Computed values

[LDA] HSe2Ta in R3m: average electron effective mass = 0.50 m₀
[r²SCAN] Sn2NiF6 in P-3: average electron effective mass = 2.21 m₀